DFT results

[TASK on r2SCAN+rVV10 geometries] 2H-MoTe2 (P63/mmc) with a substitutional P_Te density of 4.1×10²⁰ cm⁻³ (1.56% of the Te sublattice), bulk layered crystal, periodic array of neutral dopants, at the undoped r2SCAN+rVV10 lattice, no spin-orbit coupling (remark: not checked against measurements; its carriers are neither clearly free nor bound): K conduction valley energy referenced to the CBM in the undoped host = 0.027 eV, change on doping in the energy of the conduction valley at K relative to the band edge = -0.034 eV, undoped-host depth of the valence-band extremum at K below the valence-band edge = 0.038 eV